Calculated properties

crystal & space group & case & functional & remark & result \\
\hline
monoclinic ZrO2 & P21/c & Ca on Zr's site next to Ta on Zr's site, charge -2, spin 1/2, about C1 symmetry, nucleus: O with 1 Zr at 1.98 Å, 1 Ta at 2.00 Å and 1 Ca at 2.35 Å, 2.0 Å from the atom with the most spin & r2SCAN on HSE06 geometries & the sign means little, as η is near 1 & quadrupolar coupling constant χ of oxygen-17 -1.56 MHz \\
Ge(111), with one H on each top Ge atom & - & etch step (*Ge)3GeH + Br2(g) → (*Ge)2GeHBr + *GeBr (Br2 breaking the Ge-Ge back bond), 1.25 nm² cell & r2SCAN+rVV10 & its k-points omit Γ, so the gap may be too wide & pre-reaction highest occupied energy level of the slab with respect to vacuum -4.69 eV; energy of the lowest unoccupied state of the initial slab, referenced to vacuum -3.21 eV \\
amorphous oxide with a metal composition of In:Ga:Zn = 2:1:3 & - & 24 In atoms, defect-free, quenched sample 3 & LAK on r2SCAN geometries & such values missed their lab check, which had only other elements; a learned potential made the glass & mean absolute ¹¹⁵In quadrupolar coupling constant C_Q over all sites 179 MHz; mean abs(C_Q) of ¹¹⁵In (8 sites, In–O CN = 5) 158 MHz; mean abs(C_Q) of ¹¹⁵In (14 sites, In–O CN = 6) 194 MHz \\
one Ni adatom on strained Ag(111) (ε$_{xx}$ = ε$_{yy}$ = +3%) & - & - & RPBE & the same calculation in r2SCAN+rVV10 missed its lab check on metal adatoms & atomic adsorption energy with respect to the isolated atom (negative means binding) -2.095 eV \\
amorphous HfO$_{2}$ with 6.7 OH groups/nm² & - & O atom (bonded to S, and to Hf of the surface) of intact adsorbed SO2, coverage 0.84 per nm² & PBEsol ΔSCF on r2SCAN+rVV10 geometries & not checked against measurements; one small patch, and a learned potential made the glass & O 1s binding energy shift relative to O bonded to S in gas-phase SO$_{2}$ -4.20 eV \\
cubic In$_{2}$O$_{3}$ & - & point defect Si$_\text{i}$, charge +4, no free-carrier scattering, 1e20 defects/cm³ & r2SCAN + T-matrix and Boltzmann transport & this method missed its lab check on dopants that give free carriers; the defect's scattering is probably a little low & lattice thermal conductivity at 300 K with defect scattering from force-constant changes only (defect mass neglected) 8.61 W/m-K \\
pre-reaction complex of the gas-phase protolysis In(CH$_{3}$)(OH)$_{2}$ + H$_{2}$O → In(OH)$_{3}$ + CH$_{4}$ & - & singlet & ωB97M-V//ωB97X-D3(BJ) & not checked against measurements & enthalpy relative to the separated reactants at 298 K -62.9 kJ/mol \\
alpha-Al$_{2}$O$_{3}$ & R-3c & C$_\text{Al}$-Zn$_\text{Al}$, in its lowest form at each charge & r2SCAN & not checked against measurements & minimum principal component of the elastic dipole tensor for q = 0 (positive = expansive) 5.5 eV; second-largest principal component of the elastic dipole tensor for charge state 0 (positive if the defect expands the lattice) 8.0 eV; maximum eigenvalue of the elastic dipole tensor P$_{ij}$ for q = 0 (positive = expansive) 15.4 eV \\
freestanding TiO$_{2}$ thin film with (100) surfaces and 6 cation layers derived from the orthorhombic α-PbO$_{2}$-type structure (Pbcn) & - & indexed on a 4.5 × 5.5 × 4.9 Å cell, with 1 HF taken up on each face per 27 Å² cell & r2SCAN+rVV10 & not checked against measurements & cation layer 1 effective coordination number (layers numbered from the surface, mean of top and bottom) 4.8; cation layer 2 effective coordination number (layers numbered from the surface, mean of top and bottom) 5.7; cation layer 3 effective coordination number (layers numbered from the surface, mean of top and bottom) 5.6 \\
amorphous InGaZnO$_{4}$ with 6.9 OH/nm² & - & band of the bend of OH bonded to Ga and In (the higher in wavenumber of 2 such; one mode per cell) at the reacting site after the step O-GaMe2* + H2O → O-GaMe(OH)* + CH4 (earlier: GaMe3 binds at O-H and loses Me as CH4), 1.2 nm² cell & rev-vdW-DF2 & not checked against measurements; one small patch, and a learned potential made the glass; the product may have lower forms & IR intensity per cell with the field normal to the surface 7.4 km/mol \\
amorphous oxide with a metal composition of In:Ga:Zn = 3:1:1 & - & H atom (of a hydroxyl; nearest O at 0.969 and 2.46 Å; its O has Ga at 2.16 Å (which has 5 O), In at 2.20 Å (6 O), In at 2.20 Å (6 O); H at 2.05 Å) at an O vacancy holding two H (charge +2; as one H on metal and a hydroxyl; the missing O was bonded to 4 In; nearest metals In at 2.1 Å, In at 2.5 Å, In at 2.6 Å, In at 3.1 Å and In at 3.7 Å) & HSE06 on r2SCAN geometries & such values missed their lab check, which had only other elements; a learned potential made the glass & ²H quadrupolar coupling constant (C_Q) 0.288 MHz; quadrupole asymmetry parameter η 0.03 \\
hydroxylated α-cristobalite SiO$_{2}$(101) (single silanols, 4.9 OH/nm²) & - & band of the antisymmetric N-C stretch of CH3 bonded to N (mixed with the rock of CH3 bonded to N; the lower in wavenumber of 2 such; one mode per cell) at the reacting site after the step O-H* + SiMe2(NMe2)2 → O-SiMe(NMe2)2* + CH4, 1.6 nm² cell & r2SCAN+rVV10 & the product may have lower forms & ⟨d⟩ of the stretching bonds 1.467 angstrom; Cartesian spring constant between the bonded atoms along the internuclear axis 19.0 eV/Å²; weight of the assigned motion in the band 56 % \\
amorphous In-Zn-O with In:Zn = 1:5 & - & O atom (bonded to 3 In and 1 Zn; 3.08 Å from the defect) at interstitial H (charge -1; as a hydroxyl; nearest metals Zn at 2.4 Å, Zn at 2.5 Å, Zn at 2.7 Å, Zn at 2.8 Å and In at 2.8 Å) & LAK on r2SCAN geometries & such values missed their lab check; a learned potential made the glass; it may ionize in a larger cell; metals trap two of the electrons, and in HSE06 such forms are almost never as stable as charge +1; includes a lasting rearrangement of the glass & ¹⁷O quadrupole coupling constant (C_Q) -2.13 MHz \\
4H-SiC & P6$_{3}$mc & As substituting for Si paired with vanadium substituting for Si, 4H polytype, charge 0, spin 1, on the hexagonal site of Si and the quasi-cubic site of Si, about Cs symmetry, nucleus: V with 4 C at 2.01 to 2.07 Å, part of the defect and with the most spin & HSE06 & - & Voronoi spin population of the atom 1.868 electrons; integrated s spin density inside the atomic PAW sphere 0.016 electrons; p-orbital spin population in the atom's PAW sphere 0.007 electrons; N$_{d}$↑ − N$_{d}$↓ in the atom's PAW sphere 1.803 electrons \\
TaB$_{2}$ & P6/mmm & point defect F$_\text{i}$, most stable site, F next to 1 B, F taken from HF with release of H2 & r2SCAN+rVV10 on rescaled r2SCAN geometries & not checked against measurements; the real crystal is probably full of vacancies, unlike this ideal one & solution energy E$_{sol}$ excluding zero-point energy 6.01 eV; zero-point-corrected dissolution energy (zero-point term from r²SCAN) 5.98 eV \\
amorphous oxide with a metal composition of In:Ga:Zn = 1:4:1 & - & Ga atom (bonded to 5 O; to 4 O without the defect; 3.34 Å from the defect) at an O vacancy (charge 0; the missing O was bonded to 1 In and 2 Ga; nearest metals In at 1.2 Å, Ga at 1.6 Å, Ga at 3.2 Å, Ga at 3.3 Å and Ga at 3.4 Å) & r2SCAN & such values missed their lab check; a learned potential made the glass; includes a lasting rearrangement of the glass & nuclear quadrupole coupling constant C_Q of ⁷¹Ga 18.6 MHz; quadrupole asymmetry parameter η 0.45 \\